CeMgF₆ (R3̄, #148) by r²SCAN+U => volume per atom 15.8 Å³/atom
CsAg₂As (P4/nmm, #129) by r²SCAN+rVV10 => theoretical density 5.74 g cm⁻³, energy of cohesion 2.84 eV atom⁻¹